DFT results

The (100) surface of BaMg2Si2 (I4/mmm) (9.2 Å film) was studied in HSE06, where its work function Φ equals 3.00 eV.